compound & space group & case & method & calculated bandgap [eV] \\
\hline
H2HgSnO4 & Pmc21 & - & PBE+D3(BJ) & 0.38 \\
CrCoB$_8$ & #12 & - & PW91 & 0.00 \\
cesium hexafluoromanganate(IV) (Cs$_2$MnF$_6$) & #225 & lattice parameters set to Rb$_2$MnF$_6$ values & PBE0 & 5.86 \\
Zn$_2$SSe & #115 & biaxially strained by +3% in the (001) plane & revPBE & 1.43 \\
indium monotelluride (InTe) & - & nanosheet, in-plane ε$_{xx}$ = ε$_{yy}$ = +1% & LDA & 1.46 \\
MoSeTe & P-6m2 & P-6m2 order with 0% unlike pairs & PBE0@PBE & 1.79 \\
CaPt3O6 & Cmmm & - & HSE & 1.13 \\
GeC$_5$ & #156 & biaxially strained by -1.2% in the (0001) plane & GW (G0W0@PBE) & 1.37 \\
Ta$_2$NbVO$_{10}$ & #6 & - & HSE & 2.92 \\
GaS & - & sheet, -0.8% uniaxial strain along a shortest lattice vector & GGA-PBEsol & 2.61 \\
Fe$_5$Ni & #12 & uniaxial strain ∥ [010]: +2.4%, transverse dimensions constant & GGA-PBEsol & 0.00 \\
disodium phosphate (Na$_2$HPO$_4$) & #4 & -0.5% uniaxial deformation along [010] & GGA-PBEsol & 4.83 \\